Computed values

With r²SCAN+U, we obtain for orthorhombic K2MnO3 (Cmcm) a ΔH_f of -1.79 eV/atom. Calculations on Ag3VO4 (R-3) with r²SCAN yield a D_calc of 6.53 g/cm³ and a crystal binding energy relative to isolated atoms of 4.28 eV/atom.